Computed values

With RPBE//rev-vdW-DF2, we obtain for TaBr₅* + SiI₃* -> TaBr₄* + SiBrI₃* on Si-terminated TaSi₂ (101̄2) (remark: the barrier may be far too high, as the path may not begin at the reactant's lowest pose; only an estimate, as no saddle converged) a reaction barrier referenced to the separately adsorbed reactants of 1.22 eV.
With ωB97M(2)//PBE0-D3(BJ), we obtain for the gas-phase reaction PH2(NiPr2) → PH2(NHiPr) + propene (remark: not checked against measurements) a ΔH_rxn at 298 K of 65.4 kJ mol⁻¹.